Simulation summary

Crystal & Space group & Functional & net spin moment [Bohr magnetons per atom] \\
\hline
VZn3 & Cmcm & DFT-HSE06 & 0.36 \\